DFT results

formula & space group & case & method & remark & result \\
\hline
Mg$_2$CdSeS$_2$ & No. 36 & (110) surface, MgS-terminated, with CdSe beneath & r2SCAN+rVV10 & - & tensile surface stress averaged over directions 0.3 N/m \\
Bi2Te2O5(TeO3)2 & P21/c & interstitial H & DD-RSH-CAM & - & transition level above valence band (+1/-1) 3.65 eV; transition level below conduction band (+1/-1) 1.17 eV \\
Y$_5$Pd$_2$In$_4$ & No. 55 & (010) surface, terminated by a half-occupied layer of Y, with In and Y beneath & r²SCAN & - & tensile surface stress averaged over directions 0.9 N/m \\
CaAl2O(BO3)2 & R-3c & (0001) surface, ending in half a plane of Ca over O3B, from the bulk band edges & r²SCAN & - & ionization energy 5.20 eV \\
indium antimony telluride & No. 71 & - & r2SCAN+rVV10 & - & formation energy -0.32 eV/atom \\
Nb$_2$Pd$_3$Se$_8$ & No. 55 & selenium self-interstitial (Se$_\text{i}$), at the allowed chemical potentials that minimize its formation energy & r2SCAN with HSE06 band edges & further charges may be stable & formation energy with Fermi level at valence band top (charge 0) 1.07 eV; formation energy with Fermi level at valence band top (charge -1) 2.56 eV; formation energy with Fermi level at valence band top (charge -2) 3.71 eV \\
type-II clathrate germanium & - & germanium self-interstitial (Ge$_\text{i}$) & r2SCAN with HSE06 band edges & further charges may be stable & zero phonon line (hole capture at charge 0) 0.90 eV; relaxation energy (hole capture at charge 0) 0.76 eV \\
wurtzite-derived Mg$_2$PN$_3$ & - & (110) surface, N-terminated, with MgPN beneath & r²SCAN & - & empty surface states below conduction bottom 1.03 eV; tensile surface stress averaged over directions -1.4 N/m \\
HfGeTe4 & Cmc21 & neutral Hf vacancy, Hf-rich & r2SCAN+rVV10 & ends as Te on Hf's site beside a vacancy of Te & change of net moment 0.0 μB \\
Na$_3$NdSc$_2$Te$_6$ & No. 12 & magnesium-for-neodymium substitution (MgNd) & r2SCAN+rVV10 with HSE06 band edges & 4f levels left out & transition level above valence band (0/-1) 0.02 eV; transition level below conduction band (0/-1) 1.49 eV \\
Ag2HgSiS4 & I-42m & S on Hg's site, in the growth that favours it most & r2SCAN with HSE06 band edges & further charges may be stable & formation energy with Fermi level in mid gap 1.27 eV \\
rutile titanium(IV) oxide & - & gallium–magnesium defect pair (GaTi–MgTi) & HSE & sensitive to the host's soft mode; Ga_Ti–Mg_Ti(0) may not be converged & binding energy (positive if they attract) (Ga_Ti(0) + Mg_Ti(0) → Ga_Ti–Mg_Ti(0)) 0.13 eV \\
AgNbO(SeO$_3$)$_2$ & No. 63 & (110) surface, O-terminated, with a half-occupied layer of Ag, Se and 3 O beneath, from the bulk band edges & r2SCAN+rVV10 & - & ionization energy 6.10 eV \\
MgNi2O3 & Immm & (101) surface, ending in NiO over MgO, from the bulk band edges & HSE & - & electron affinity 1.20 eV \\
Ba$_2$ZrTaO$_6$ & No. 225 & (111) surface, terminated by a half-occupied layer of Zr, with BaO$_3$ beneath & r²SCAN & - & outer atoms move out from slab middle (Zr) -0.35 Å \\
barium dihydride & No. 194 & (10$\bar{1}$0) surface, terminated by a half-occupied layer of H, with BaH beneath & r²SCAN & - & surface energy 0.50 J/m2 \\